{"formula": "Co12NdB6", "sg": "R-3m, rhombohedral", "case": "(10-11) slab, terminated by 2 Co over Co", "xc": "r2SCAN meta-GGA", "work function [eV]": 4.22}
{"formula": "Sc5Ga3", "sg": "C2/m", "case": "(110) surface, ending in Sc2Ga2 over 2 Sc", "xc": "r2SCAN meta-GGA", "work function [eV]": 3.66}
{"formula": "Ti3GeN", "sg": "Cmcm, orthorhombic", "case": "(001) slab, terminated by Ti over N", "xc": "r2SCAN meta-GGA", "work function [eV]": 3.55}
{"formula": "CaIn", "sg": "I4/mmm", "case": "(101) surface, ending in 2 In over Ca", "xc": "r2SCAN meta-GGA", "work function [eV]": 3.34}
{"formula": "Au7Rb3", "sg": "Cmmm, orthorhombic", "case": "(010) slab, terminated by Rb over 2 Au", "xc": "r2SCAN meta-GGA", "work function [eV]": 2.76}
{"formula": "Zr5AgSb3", "sg": "P63/mcm", "case": "(10-11) surface, ending in half a plane of Ag over Zr", "xc": "r2SCAN meta-GGA", "work function [eV]": 3.65}
{"formula": "NdGa2", "sg": "P6/mmm", "case": "(0001) surface, ending in Nd over 2 Ga", "xc": "r2SCAN meta-GGA", "work function [eV]": 3.41}
{"formula": "Sc8CN3", "sg": "R-3m, rhombohedral", "case": "(01-15) slab, terminated by 2 Sc over CN", "xc": "r2SCAN meta-GGA", "work function [eV]": 3.28}
{"formula": "V6Ni16Si7", "sg": "Fm-3m", "case": "(100) surface, ending in 4 Si over V", "xc": "r2SCAN meta-GGA", "work function [eV]": 4.81}
{"formula": "HfSb", "sg": "P213", "case": "(111) surface, ending in half a plane of Sb over Hf", "xc": "r2SCAN meta-GGA", "work function [eV]": 4.06}
{"formula": "Ni3B (trinickel boride)", "sg": "Pnma, orthorhombic", "case": "(100) slab, terminated by Ni over B", "xc": "r2SCAN meta-GGA", "work function [eV]": 4.81}
{"formula": "PdZrSi", "sg": "Pnma, orthorhombic", "case": "(100) slab, terminated by Zr over Pd", "xc": "r2SCAN meta-GGA", "work function [eV]": 2.68}